Relaxed structures from a DFT study of an O vacancy near the interface of amorphous HfO2 on amorphous SiO2 (model 2)

They can include metastable forms and reference structures, such as a clean host or a free molecule. Learned potentials proposed many of the starting structures, and made any amorphous part.

A reaction's end (H2Hf40O149Si35), relaxed in r2SCAN:
226
Lattice="11 0 0 0 11 0 0 0 24.807" pbc="T T T"
Hf 7.729 1.774 0.303
O 4.978 9.396 0.447
O 7.253 8.032 0.488
O 2.442 9.899 0.454
Hf 1.413 0.734 0.666
O 0.753 7.683 0.686
O 8.727 3.335 1.035
Hf 6.646 4.501 1.104
O 5.335 6.165 1.161
Hf 8.615 9.281 1.288
O 4.537 3.841 1.422
Hf 10.538 4.21 1.459
Hf 4.524 1.862 1.607
O 0.296 2.22 1.617
Hf 3.373 5.549 1.617
O 8.233 0.236 1.716
Hf 5.411 8.038 1.839
O 3.38 7.759 1.945
O 6.526 2.293 1.984
O 1.558 4.498 2.141
Hf 1.554 8.705 2.148
O 0.657 10.666 2.224
O 9.906 8.533 2.485
O 2.754 1.255 2.571
O 7.377 5.242 2.703
O 6.836 9.232 2.84
O 5.12 0.329 2.898
O 10.244 5.498 2.97
Hf 7.073 0.379 3.363
Hf 0.665 1.403 3.519
O 1.155 7.251 3.569
O 3.264 5.672 3.652
O 5.412 7.22 3.917
Hf 1.261 5.174 4.005
Hf 10.11 7.312 4.013
O 2.295 9.646 4.143
Hf 3.614 0.206 4.298
O 0.009 3.212 4.351
Hf 7.183 5.54 4.586
O 10.194 0.774 4.749
O 7.546 1.802 4.689
O 8.237 7.314 4.774
O 7.883 10.16 4.919
O 1.985 1.34 5.024
O 5.497 4.442 5.026
Hf 6.47 8.616 5.023
O 4.467 1.898 5.077
O 10.72 8.9 5.239
O 4.973 10.007 5.246
Hf 4.248 6.025 5.396
O 8.091 4.075 5.459
O 10.959 5.976 5.472
Hf 9.443 2.604 5.649
O 2.436 4.542 5.621
Hf 1.651 8.974 5.941
Hf 6.179 2.691 5.981
O 6.263 6.707 6.149
Hf 9.482 10.379 6.119
Hf 2.91 2.744 6.217
O 3.036 7.495 6.178
O 2.816 10.431 6.83
O 6.064 0.918 7.051
O 8.923 1.107 7.084
O 6.339 8.965 7.07
O 10.003 3.806 7.22
O 4.53 3.129 7.291
Hf 0.048 5.566 7.373
O 0.317 10.135 7.435
O 8.929 8.941 7.502
Hf 4.852 10.271 7.502
O 4.388 5.689 7.629
O 1.792 2.178 7.738
O 0.975 7.543 7.714
O 7.117 3.295 7.805
Hf 7.469 7.399 7.801
O 9.369 6.465 8.038
O 1.822 5.021 8.19
Hf 2.963 6.848 8.293
Hf 1.68 0.208 8.621
Hf 7.309 1.27 8.726
O 3.91 8.635 8.725
Hf 10.481 8.573 8.744
Hf 5.327 4.163 8.841
O 6.993 5.592 8.832
O 3.586 0.624 9.04
Hf 8.711 4.333 8.951
O 5.969 10.683 9.165
Hf 1.497 3.425 9.457
O 10.713 4.622 9.488
O 8.839 2.453 9.647
O 7.28 8.137 9.579
O 0.55 1.558 9.747
O 5.912 2.369 9.838
O 3.511 3.502 9.932
O 1.688 9.55 9.961
O 8.108 0.108 10.246
O 10.277 10.02 10.16
O 2.89 6.694 10.344
O 10.713 7.424 10.405
O 5.196 5.359 10.52
Hf 4.425 1.288 10.747
Hf 9.86 0.986 10.796
O 8.655 5.446 10.794
Hf 3.411 8.656 10.786
Hf 6.446 9.703 10.827
Hf 6.812 6.54 10.961
O 5.282 7.989 11.134
O 1.481 4.459 11.245
O 4.391 10.326 11.195
Hf 10.629 5.413 11.412
Hf 3.472 4.963 11.595
Hf 0.255 8.984 11.713
O 2.764 1.683 11.806
O 9.975 3.373 11.926
O 7.661 8.382 12.015
O 6.266 0.484 12.07
O 0.432 0.373 12.165
O 2.142 8.982 12.637
O 8.767 1.266 12.706
O 4.777 3.861 12.715
O 0.384 7.019 12.702
O 6.575 5.844 12.803
Si 1.66 1.182 12.883
O 7.429 3.414 12.966
O 9.869 9.323 13.04
Si 8.93 2.898 13.05
Si 7.421 0.352 13.186
O 2.778 5.944 13.232
Si 8.294 9.129 13.302
Si 6.17 4.391 13.353
H 5.294 8.194 13.61
O 0.335 4.908 13.743
O 1.137 2.415 13.801
Si 1.319 6.243 13.812
H 5.759 7.66 13.815
O 2.393 0.209 13.961
Si 2.275 9.63 14.16
O 9.65 3.074 14.498
O 6.918 1.017 14.57
Si 0.224 3.492 14.551
O 8.017 8.261 14.632
O 3.591 9 14.804
O 6.118 4.399 14.977
O 1.016 9.328 15.156
O 1.333 6.821 15.334
O 8.304 5.795 15.647
O 5.884 9.897 15.741
Si 6.085 0.485 15.841
Si 8.495 7.401 15.902
O 4.608 1.151 15.973
O 0.711 3.831 16.046
Si 0.602 8.065 16.108
Si 4.584 8.982 16.058
Si 7.143 4.764 16.164
O 10.029 7.769 16.15
O 5.091 7.491 16.348
O 7.728 3.408 16.822
O 2.651 2.467 17.049
O 6.924 0.907 17.156
O 7.58 7.775 17.196
Si 4.101 1.865 17.349
Si 1.357 3.337 17.434
O 6.342 5.477 17.378
O 3.805 9.525 17.356
Si 6.144 7.059 17.502
O 0.993 8.308 17.668
Si 6.86 2.418 17.759
O 5.292 2.883 17.775
O 0.174 2.545 18.232
O 1.886 4.502 18.449
O 3.964 0.826 18.581
Si 3.614 10.272 18.772
O 5.545 7.436 18.922
Si 0.853 9.085 19.103
O 7.459 2.355 19.231
O 10.55 10.046 19.234
O 2.096 10.093 19.237
O 9.611 4.299 19.54
Si 10.596 2.998 19.683
O 4.574 9.661 19.907
Si 2.057 4.395 20.073
O 8.163 10.9 20.125
Si 5.211 8.234 20.268
Si 8.155 1.487 20.385
O 9.742 1.859 20.421
O 0.828 8.095 20.383
Si 9.475 9.991 20.446
O 3.513 3.852 20.513
O 7.852 6.194 20.498
O 9.049 8.451 20.485
O 0.894 3.373 20.587
Si 9.071 5.166 20.805
O 1.852 5.816 20.762
O 6.556 8.491 21.098
O 4.25 7.311 21.169
Si 7.911 7.641 21.248
O 10.299 6.063 21.288
Si 0.72 6.802 21.347
O 5.955 4.115 21.595
O 7.356 1.887 21.729
Si 4.376 3.941 21.879
O 10.045 10.38 21.906
O 8.56 4.185 21.988
Si 7.197 3.39 22.341
O 4.223 2.462 22.593
O 3.925 5.262 22.727
Si 4.306 6.867 22.728
O 8.243 7.502 22.831
O 0.948 7.092 22.911
O 3.897 10.732 23.2
O 5.794 6.947 23.324
O 3.49 8.064 23.502
Si 9.984 10.827 23.455
Si 4.246 1.252 23.651
O 8.846 0.935 23.762
O 0.407 0.478 23.852
O 6.89 3.247 23.926
Si 7.25 6.997 24.007
Si 3.703 9.476 24.283
Si 0.976 6.488 24.429
O 9.621 9.609 24.472
O 7.672 5.603 24.625
O 5.538 1.2 24.671
O 10.882 5.3 24.693
O 2.428 5.849 24.749
O 3.13 1.672 24.8

A reaction's end (H2Hf40O149Si35), relaxed in r2SCAN:
226
Lattice="11 0 0 0 11 0 0 0 24.807" pbc="T T T"
O 3.128 1.655 0.011
Hf 7.724 1.762 0.318
O 4.958 9.348 0.404
O 2.428 9.867 0.417
O 7.254 8.021 0.494
Hf 1.413 0.714 0.668
O 0.75 7.648 0.701
O 8.716 3.329 1.048
Hf 6.639 4.498 1.095
O 5.326 6.16 1.153
Hf 8.611 9.273 1.302
O 4.536 3.834 1.438
Hf 10.532 4.194 1.485
Hf 4.515 1.855 1.623
O 0.294 2.209 1.619
Hf 3.37 5.541 1.631
O 8.232 0.23 1.728
Hf 5.403 8.034 1.826
O 6.52 2.272 2.005
O 3.373 7.747 1.952
Hf 1.551 8.691 2.146
O 1.555 4.494 2.158
O 0.66 10.653 2.223
O 9.906 8.528 2.496
O 2.741 1.249 2.584
O 7.385 5.271 2.672
O 6.826 9.231 2.829
O 5.1 0.314 2.903
O 10.244 5.5 2.988
Hf 7.057 0.385 3.363
Hf 0.665 1.402 3.519
O 1.155 7.253 3.582
O 3.258 5.662 3.676
O 5.403 7.22 3.917
Hf 1.255 5.178 4.021
Hf 10.11 7.312 4.029
O 2.29 9.648 4.141
Hf 3.601 0.208 4.318
O 0.001 3.215 4.346
Hf 7.178 5.547 4.558
O 10.19 0.781 4.749
O 7.546 1.804 4.689
O 8.233 7.322 4.784
O 7.88 10.161 4.91
O 1.97 1.359 5.038
O 5.495 4.453 4.995
Hf 6.465 8.614 5.012
O 4.453 1.918 5.066
O 10.718 8.906 5.248
O 4.982 10.019 5.243
O 8.114 4.093 5.412
Hf 4.246 6.034 5.418
O 10.965 5.99 5.493
Hf 9.441 2.615 5.648
O 2.404 4.563 5.669
Hf 1.653 8.982 5.944
Hf 6.176 2.712 5.958
O 6.266 6.678 6.142
Hf 9.475 10.386 6.104
Hf 2.909 2.76 6.224
O 3.047 7.517 6.199
O 2.813 10.454 6.798
O 6.041 0.949 7.027
O 6.33 8.928 7.045
O 8.918 1.103 7.088
O 10.02 3.814 7.22
O 4.537 3.196 7.26
Hf 0.08 5.57 7.394
O 0.323 10.146 7.444
O 8.915 8.951 7.494
Hf 4.866 10.285 7.489
O 4.384 5.741 7.661
O 0.984 7.566 7.729
O 1.847 2.215 7.794
O 7.155 3.31 7.752
Hf 7.476 7.38 7.774
O 9.385 6.47 8.027
O 1.841 5.062 8.274
Hf 2.964 6.898 8.342
Hf 1.701 0.236 8.616
Hf 7.298 1.275 8.694
Hf 10.466 8.605 8.726
O 3.925 8.69 8.738
Hf 5.341 4.203 8.822
O 7.007 5.588 8.812
Hf 8.721 4.33 8.937
O 3.628 0.541 9.024
O 6.121 10.584 9.054
Hf 1.506 3.44 9.524
O 10.713 4.62 9.506
O 8.822 2.458 9.644
O 7.321 8.109 9.58
O 0.524 1.575 9.749
O 5.862 2.368 9.668
O 3.534 3.513 9.995
O 1.694 9.624 9.999
O 10.225 10.059 10.143
O 8.007 0.201 10.415
O 2.938 6.828 10.401
O 10.725 7.444 10.384
O 5.225 5.361 10.537
Hf 9.841 1.027 10.84
Hf 4.37 1.449 10.757
O 8.653 5.457 10.806
Hf 3.511 8.809 10.788
Hf 6.589 9.67 10.772
Hf 6.828 6.549 10.996
O 5.317 8.022 11.157
O 4.656 10.441 11.232
O 1.502 4.546 11.264
Hf 10.628 5.458 11.415
Hf 3.489 5.083 11.64
Hf 0.285 9.001 11.67
O 2.639 1.708 11.76
O 9.985 3.382 11.926
O 7.726 8.357 12.029
O 0.333 0.466 12.23
O 5.783 1.604 12.181
O 2.162 9.056 12.604
O 8.536 1.411 12.677
O 0.387 7.071 12.691
H 6.934 10.486 12.65
Si 1.609 1.231 12.912
O 4.737 4.108 12.895
O 6.507 6.033 12.87
Si 6.954 0.931 12.969
O 7.463 3.655 13.024
O 9.895 9.351 12.986
Si 8.911 2.999 13.059
O 2.762 6.04 13.263
Si 8.493 8.692 13.416
Si 6.17 4.585 13.465
O 0.309 4.955 13.734
O 1.163 2.476 13.847
Si 1.295 6.292 13.821
O 2.369 0.236 13.956
Si 2.282 9.65 14.149
O 8.629 7.319 14.266
H 7.812 9.63 14.302
O 9.657 3.083 14.497
O 6.792 1.008 14.564
Si 0.215 3.545 14.564
O 3.596 8.955 14.747
O 6.266 4.548 15.083
O 1.046 9.338 15.177
O 1.3 6.83 15.354
O 5.839 9.799 15.7
Si 5.993 0.391 15.815
O 4.506 1.038 15.95
Si 8.725 7.094 15.861
O 8.652 5.48 16.03
Si 4.537 8.898 16.044
O 0.689 3.906 16.055
Si 0.645 8.09 16.159
Si 7.278 4.657 16.331
O 5.008 7.391 16.34
O 10.072 7.829 16.321
O 7.552 7.716 16.794
O 7.695 3.219 16.903
O 2.574 2.43 16.999
O 6.806 0.77 17.16
Si 4.012 1.803 17.3
O 3.775 9.472 17.345
Si 1.319 3.341 17.422
Si 6.196 7.034 17.391
O 6.453 5.453 17.482
O 5.214 2.815 17.711
O 1.095 8.313 17.703
Si 6.75 2.267 17.787
O 0.121 2.554 18.198
O 1.886 4.467 18.457
O 3.886 0.794 18.554
O 5.78 7.576 18.829
Si 3.623 10.229 18.767
Si 0.891 9.05 19.148
O 7.284 2.207 19.281
O 2.145 10.029 19.335
O 10.591 10.021 19.263
O 9.541 4.276 19.53
Si 10.538 2.982 19.652
O 4.654 9.672 19.866
Si 2.032 4.346 20.081
Si 5.324 8.254 20.207
O 8.167 10.827 20.151
Si 8.104 1.414 20.404
O 9.679 1.832 20.364
O 0.828 8.039 20.405
O 3.482 3.789 20.525
O 7.839 6.182 20.546
O 9.101 8.406 20.501
Si 9.503 9.955 20.464
O 0.837 3.343 20.565
Si 9.046 5.133 20.819
O 1.85 5.764 20.787
O 4.359 7.276 21.06
O 6.612 8.519 21.123
O 10.297 6 21.295
Si 7.944 7.635 21.277
Si 0.712 6.747 21.366
O 5.952 4.062 21.579
O 7.356 1.83 21.772
Si 4.37 3.922 21.871
O 10.053 10.367 21.925
O 8.548 4.139 21.996
Si 7.185 3.346 22.349
O 4.215 2.466 22.626
Si 4.346 6.875 22.64
O 3.942 5.278 22.676
O 0.929 7.053 22.927
O 8.277 7.505 22.859
O 3.892 10.735 23.186
O 5.81 6.958 23.298
O 3.497 8.068 23.388
Si 9.987 10.818 23.472
Si 4.244 1.243 23.666
O 8.847 0.922 23.786
O 0.407 0.483 23.853
O 6.875 3.228 23.937
Si 7.254 6.996 24.007
Si 3.688 9.453 24.234
Si 0.977 6.454 24.444
O 9.633 9.603 24.494
O 7.657 5.59 24.608
O 5.533 1.181 24.69
O 10.885 5.265 24.71
O 2.437 5.83 24.753

A reaction's end (H2Hf40O149Si35), relaxed in r2SCAN:
226
Lattice="11 0 0 0 11 0 0 0 24.807" pbc="T T T"
Hf 7.726 1.776 0.303
O 4.976 9.394 0.441
O 2.44 9.899 0.449
O 7.251 8.033 0.487
Hf 1.411 0.734 0.663
O 0.748 7.687 0.684
O 8.726 3.337 1.033
Hf 6.644 4.503 1.101
O 5.334 6.167 1.158
Hf 8.613 9.282 1.288
O 4.535 3.842 1.417
Hf 10.537 4.211 1.457
Hf 4.523 1.863 1.605
O 0.296 2.221 1.615
Hf 3.372 5.551 1.612
O 8.232 0.238 1.714
Hf 5.41 8.04 1.836
O 3.379 7.76 1.942
O 6.524 2.294 1.984
O 1.557 4.499 2.137
Hf 1.554 8.706 2.145
O 0.658 10.667 2.221
O 9.905 8.535 2.485
O 2.753 1.256 2.57
O 7.377 5.244 2.699
O 6.837 9.233 2.837
O 5.119 0.328 2.893
O 10.244 5.497 2.969
Hf 7.072 0.379 3.362
Hf 0.668 1.403 3.518
O 3.266 5.671 3.646
O 1.157 7.25 3.564
O 5.412 7.22 3.913
Hf 1.263 5.173 4.002
Hf 10.113 7.312 4.012
O 2.297 9.646 4.142
Hf 3.616 0.205 4.296
O 0.012 3.212 4.35
Hf 7.188 5.538 4.584
O 7.551 1.8 4.689
O 10.2 0.773 4.751
O 8.241 7.314 4.774
O 7.889 10.159 4.916
O 1.989 1.341 5.022
O 5.502 4.441 5.023
Hf 6.473 8.615 5.018
O 4.472 1.896 5.075
O 10.724 8.898 5.24
O 4.979 10.008 5.242
Hf 4.252 6.023 5.39
O 8.098 4.074 5.455
O 10.963 5.975 5.47
Hf 9.448 2.603 5.649
O 2.442 4.54 5.616
Hf 1.655 8.974 5.941
Hf 6.184 2.689 5.98
O 6.266 6.706 6.145
Hf 9.485 10.377 6.119
Hf 2.916 2.744 6.215
O 3.039 7.493 6.173
O 2.824 10.432 6.827
O 6.069 0.916 7.053
O 8.927 1.105 7.085
O 6.347 8.965 7.063
O 10.008 3.805 7.22
O 4.536 3.127 7.288
Hf 0.051 5.567 7.372
O 0.325 10.137 7.435
O 8.936 8.943 7.51
Hf 4.86 10.271 7.501
O 4.393 5.686 7.623
O 1.799 2.178 7.738
O 0.98 7.543 7.711
O 7.126 3.291 7.801
Hf 7.473 7.398 7.797
O 9.372 6.464 8.038
O 1.826 5.019 8.185
Hf 2.968 6.843 8.286
Hf 1.692 0.211 8.618
Hf 7.318 1.266 8.727
O 3.913 8.633 8.718
Hf 10.493 8.579 8.747
Hf 5.334 4.161 8.837
O 7 5.588 8.826
Hf 8.716 4.332 8.95
O 3.598 0.62 9.038
O 5.984 10.673 9.164
Hf 1.504 3.426 9.457
O 10.718 4.624 9.488
O 8.846 2.451 9.648
O 7.257 8.134 9.569
O 0.558 1.558 9.749
O 5.917 2.368 9.829
O 3.515 3.502 9.931
O 1.688 9.548 9.956
O 10.28 10.021 10.168
O 8.113 0.109 10.257
O 2.896 6.691 10.336
O 10.72 7.426 10.406
O 5.205 5.35 10.516
Hf 9.868 0.989 10.8
Hf 4.437 1.289 10.751
O 8.655 5.445 10.799
Hf 3.414 8.653 10.774
Hf 6.448 9.7 10.831
Hf 6.817 6.539 10.959
O 5.282 7.976 11.13
O 1.487 4.461 11.244
O 4.396 10.321 11.185
Hf 10.634 5.415 11.41
Hf 3.479 4.966 11.593
Hf 0.259 8.984 11.717
O 2.773 1.683 11.808
O 9.982 3.385 11.927
O 6.253 0.529 12.046
O 7.707 8.371 11.977
O 0.441 0.373 12.171
O 2.151 8.976 12.631
O 8.755 1.294 12.699
O 4.78 3.871 12.72
O 0.382 7.019 12.705
O 6.522 5.899 12.82
Si 1.674 1.177 12.887
O 7.441 3.474 12.974
Si 8.931 2.923 13.05
O 9.88 9.329 13.054
Si 7.414 0.368 13.155
O 2.782 5.954 13.229
H 5.657 8.664 13.285
Si 8.3 9.137 13.274
Si 6.16 4.429 13.362
H 5.495 9.368 13.449
O 0.349 4.903 13.741
O 1.147 2.404 13.812
Si 1.322 6.244 13.813
O 2.423 0.199 13.951
Si 2.294 9.62 14.154
O 9.658 3.077 14.497
O 6.904 0.989 14.556
Si 0.233 3.489 14.552
O 7.969 8.282 14.604
O 3.602 8.969 14.802
O 6.11 4.416 14.986
O 1.032 9.336 15.151
O 1.325 6.824 15.334
O 8.298 5.815 15.628
Si 6.083 0.49 15.847
O 5.868 9.902 15.803
Si 8.479 7.425 15.869
O 4.609 1.165 15.969
O 0.715 3.831 16.047
O 10.014 7.804 16.093
Si 0.592 8.076 16.094
Si 4.571 8.973 16.076
Si 7.146 4.781 16.162
O 5.103 7.484 16.331
O 7.731 3.424 16.819
O 6.935 0.928 17.147
O 2.648 2.467 17.061
O 7.585 7.794 17.179
Si 4.102 1.868 17.349
Si 1.354 3.34 17.439
O 6.361 5.49 17.389
O 3.767 9.494 17.365
Si 6.155 7.072 17.496
O 0.958 8.313 17.661
Si 6.862 2.434 17.756
O 5.29 2.888 17.778
O 0.169 2.551 18.235
O 1.882 4.508 18.451
O 3.97 0.812 18.568
Si 3.594 10.266 18.771
O 5.551 7.462 18.909
Si 0.832 9.093 19.096
O 7.457 2.368 19.229
O 2.072 10.106 19.229
O 10.531 10.055 19.23
O 9.603 4.305 19.541
Si 10.589 3.005 19.685
O 4.546 9.657 19.914
Si 2.05 4.402 20.075
O 8.15 10.909 20.126
Si 5.203 8.236 20.266
Si 8.148 1.496 20.384
O 9.735 1.865 20.422
O 0.816 8.101 20.377
Si 9.46 9.999 20.444
O 3.506 3.856 20.515
O 7.842 6.2 20.498
O 9.035 8.458 20.482
O 0.886 3.381 20.59
Si 9.063 5.173 20.804
O 1.845 5.824 20.761
O 6.545 8.5 21.1
O 4.253 7.296 21.159
Si 7.9 7.648 21.247
O 10.29 6.071 21.285
Si 0.711 6.81 21.344
O 5.949 4.121 21.595
O 7.35 1.894 21.728
Si 4.37 3.943 21.879
O 10.036 10.384 21.903
O 8.553 4.192 21.988
Si 7.191 3.396 22.342
O 4.22 2.463 22.591
O 3.918 5.262 22.73
Si 4.303 6.865 22.723
O 8.236 7.509 22.829
O 0.939 7.099 22.908
O 3.895 10.734 23.196
O 5.79 6.946 23.323
O 3.488 8.068 23.489
Si 9.979 10.829 23.453
Si 4.244 1.253 23.65
O 0.403 0.479 23.849
O 8.842 0.938 23.761
O 6.885 3.251 23.927
Si 7.246 6.999 24.006
Si 3.701 9.477 24.277
Si 0.971 6.493 24.426
O 9.616 9.612 24.47
O 7.67 5.606 24.622
O 5.536 1.202 24.669
O 10.879 5.303 24.691
O 2.423 5.857 24.746
O 3.128 1.672 24.798

A reaction's end (H2Hf40O149Si35), relaxed in r2SCAN:
226
Lattice="11 0 0 0 11 0 0 0 24.807" pbc="T T T"
Hf 7.726 1.776 0.303
O 4.975 9.394 0.44
O 2.44 9.899 0.448
O 7.25 8.034 0.487
Hf 1.411 0.734 0.663
O 0.748 7.688 0.684
O 8.726 3.337 1.033
Hf 6.645 4.504 1.102
O 5.334 6.167 1.159
Hf 8.613 9.282 1.288
O 4.535 3.842 1.418
Hf 10.538 4.211 1.457
Hf 4.523 1.864 1.605
O 0.296 2.221 1.615
Hf 3.372 5.551 1.613
O 8.232 0.238 1.715
Hf 5.41 8.04 1.836
O 3.379 7.76 1.942
O 6.524 2.294 1.984
O 1.558 4.499 2.137
Hf 1.554 8.706 2.144
O 0.658 10.667 2.221
O 9.905 8.535 2.485
O 2.754 1.256 2.569
O 7.378 5.244 2.7
O 6.837 9.233 2.837
O 5.12 0.328 2.893
O 10.245 5.497 2.969
Hf 7.073 0.379 3.362
Hf 0.668 1.403 3.518
O 3.266 5.671 3.647
O 1.157 7.251 3.565
O 5.413 7.22 3.914
Hf 1.263 5.173 4.002
Hf 10.113 7.312 4.012
O 2.297 9.646 4.141
Hf 3.616 0.206 4.296
O 0.012 3.212 4.351
Hf 7.188 5.538 4.584
O 7.551 1.8 4.688
O 10.2 0.773 4.751
O 8.241 7.314 4.775
O 7.889 10.159 4.916
O 1.989 1.341 5.022
O 5.502 4.441 5.023
Hf 6.473 8.615 5.019
O 4.472 1.896 5.075
O 10.724 8.898 5.24
O 4.979 10.008 5.242
Hf 4.252 6.024 5.39
O 8.097 4.074 5.455
O 10.963 5.975 5.47
Hf 9.448 2.603 5.649
O 2.441 4.541 5.616
Hf 1.655 8.974 5.94
Hf 6.184 2.689 5.98
O 6.266 6.706 6.145
Hf 9.485 10.377 6.119
Hf 2.916 2.744 6.214
O 3.039 7.493 6.173
O 2.824 10.432 6.827
O 6.07 0.917 7.053
O 8.928 1.105 7.085
O 6.347 8.966 7.063
O 10.007 3.805 7.22
O 4.536 3.127 7.288
Hf 0.051 5.567 7.372
O 0.325 10.137 7.435
O 8.936 8.943 7.51
Hf 4.86 10.271 7.5
O 4.393 5.686 7.623
O 1.799 2.178 7.738
O 0.98 7.543 7.711
O 7.126 3.292 7.802
Hf 7.474 7.398 7.797
O 9.373 6.465 8.039
O 1.826 5.019 8.186
Hf 2.968 6.843 8.286
Hf 1.692 0.21 8.617
Hf 7.318 1.266 8.727
O 3.913 8.633 8.718
Hf 10.493 8.578 8.747
Hf 5.334 4.161 8.837
O 7 5.588 8.826
Hf 8.716 4.332 8.95
O 3.597 0.62 9.038
O 5.983 10.674 9.164
Hf 1.504 3.426 9.457
O 10.718 4.624 9.488
O 8.846 2.451 9.648
O 7.259 8.134 9.569
O 0.557 1.557 9.749
O 5.917 2.368 9.829
O 3.516 3.501 9.931
O 1.688 9.548 9.956
O 10.279 10.02 10.169
O 8.113 0.109 10.256
O 2.896 6.691 10.336
O 10.721 7.426 10.406
O 5.205 5.35 10.516
Hf 4.437 1.289 10.75
Hf 9.868 0.988 10.8
O 8.656 5.445 10.799
Hf 3.414 8.653 10.774
Hf 6.447 9.699 10.831
Hf 6.817 6.539 10.959
O 5.282 7.976 11.128
O 1.488 4.461 11.243
O 4.396 10.321 11.185
Hf 10.635 5.415 11.41
Hf 3.479 4.966 11.593
Hf 0.259 8.983 11.718
O 2.773 1.683 11.807
O 9.982 3.386 11.927
O 6.255 0.526 12.047
O 7.706 8.373 11.979
O 0.441 0.372 12.171
O 2.151 8.975 12.631
O 8.756 1.294 12.698
O 4.78 3.871 12.721
O 0.383 7.018 12.705
O 6.522 5.9 12.82
Si 1.674 1.177 12.886
O 7.442 3.474 12.973
Si 8.931 2.923 13.05
O 9.881 9.328 13.055
Si 7.416 0.367 13.156
O 2.783 5.954 13.229
H 5.667 8.672 13.295
Si 8.301 9.138 13.276
Si 6.16 4.43 13.362
H 5.478 9.376 13.432
O 0.351 4.902 13.742
O 1.147 2.403 13.811
Si 1.323 6.243 13.813
O 2.423 0.198 13.951
Si 2.295 9.619 14.154
O 9.658 3.077 14.497
O 6.906 0.99 14.557
Si 0.233 3.488 14.552
O 7.968 8.28 14.604
O 3.603 8.969 14.801
O 6.11 4.417 14.986
O 1.034 9.335 15.152
O 1.326 6.824 15.334
O 8.299 5.814 15.628
Si 6.084 0.489 15.848
O 5.869 9.902 15.803
Si 8.479 7.425 15.869
O 4.61 1.165 15.969
O 0.716 3.829 16.047
O 10.015 7.804 16.091
Si 0.592 8.076 16.094
Si 4.572 8.972 16.075
Si 7.146 4.781 16.163
O 5.104 7.483 16.329
O 7.731 3.423 16.818
O 6.935 0.927 17.148
O 2.648 2.463 17.063
O 7.586 7.792 17.18
Si 4.103 1.867 17.35
Si 1.355 3.338 17.439
O 6.362 5.489 17.389
O 3.768 9.491 17.365
Si 6.156 7.071 17.496
O 0.957 8.312 17.662
Si 6.862 2.434 17.756
O 5.29 2.888 17.779
O 0.168 2.551 18.236
O 1.883 4.506 18.45
O 3.974 0.809 18.568
Si 3.593 10.264 18.77
O 5.549 7.462 18.907
Si 0.831 9.094 19.096
O 7.458 2.369 19.23
O 2.07 10.11 19.224
O 10.529 10.055 19.229
O 9.604 4.305 19.541
Si 10.589 3.006 19.686
O 4.54 9.653 19.916
Si 2.051 4.403 20.075
O 8.149 10.91 20.127
Si 5.202 8.234 20.266
Si 8.148 1.497 20.385
O 9.736 1.866 20.424
O 0.818 8.104 20.378
Si 9.459 9.999 20.445
O 3.506 3.857 20.515
O 7.841 6.2 20.497
O 9.034 8.459 20.482
O 0.887 3.382 20.59
Si 9.063 5.174 20.803
O 1.844 5.826 20.759
O 6.544 8.499 21.099
O 4.254 7.292 21.159
Si 7.899 7.648 21.247
O 10.29 6.074 21.284
Si 0.711 6.811 21.343
O 5.949 4.122 21.596
O 7.35 1.896 21.729
Si 4.37 3.942 21.88
O 10.036 10.384 21.903
O 8.554 4.194 21.989
Si 7.191 3.398 22.342
O 4.22 2.462 22.591
O 3.917 5.261 22.731
Si 4.303 6.864 22.724
O 8.235 7.509 22.829
O 0.94 7.098 22.908
O 3.895 10.734 23.196
O 5.79 6.945 23.324
O 3.488 8.068 23.488
Si 9.979 10.829 23.453
Si 4.244 1.253 23.65
O 0.402 0.48 23.849
O 8.841 0.938 23.76
O 6.885 3.251 23.927
Si 7.246 6.999 24.006
Si 3.701 9.477 24.276
Si 0.971 6.493 24.426
O 9.616 9.612 24.47
O 7.671 5.606 24.623
O 5.537 1.202 24.669
O 10.88 5.303 24.691
O 2.424 5.857 24.747
O 3.128 1.673 24.798
